Calculated properties

* the reaction Rh(hfac)(CO)2* → Rh(hfac)(CO)* + CO* on Rh(111) precovered with 11.4 Al per nm², 1.57 nm² cell, hfac: hexafluoroacetylacetonate: r2SCAN+rVV10//rev-vdW-DF2 (remark: the same calculation in rev-vdW-DF2 missed its lab check on clean surfaces' barriers; the layer has a lower arrangement that the search missed; the surface itself rearranges; the search may have missed a lower arrangement of the layer; the slab's lower magnetic state isn't used) transition-state energy referenced to the vapour-phase reactant -5.61 eV
* the reaction RuCl4* → RuCl3* + Cl* on Al-terminated RuAl(100) precovered with 4.7 C2H5 per nm², 1.07 nm² cell: rev-vdW-DF2 (remark: this method missed its lab check on clean surfaces' barriers; the barrier may be too high, as the path starts above the reactants' lowest state; the layer rearranges into a higher form than its reference, and a lower one may exist) transition-state energy referenced to the vapour-phase reactant -3.73 eV, ΔE$_{TS}$ relative to the clean surface (gas-phase reference for both) 2.58 eV
* the reaction RuCl2(CO)3* → RuCl2(CO)2* + CO* on Ru(0001) precovered with 3.9 CH3 per nm², 1.02 nm² cell: r2SCAN+rVV10//rev-vdW-DF2 (remark: the same calculation in rev-vdW-DF2 missed its lab check on clean surfaces' barriers) transition-state energy referenced to the vapour-phase reactant -4.66 eV, ΔE$_{TS}$ relative to the clean surface (gas-phase reference for both) 0.57 eV
* reaction CO* → C* + O* on Al/Co-terminated CoAl(110) precovered with 6.6 CO per nm², periodic surface cell of 0.91 square nanometres: r2SCAN+rVV10//rev-vdW-DF2 (remark: the same calculation in rev-vdW-DF2 missed its lab check on clean surfaces' barriers; the layer rearranges into a higher form than its reference, and a lower one may exist; any barrier to entering the layer is left out; the slab's lower magnetic state isn't used) transition-state energy referenced to the vapour-phase reactant -0.28 eV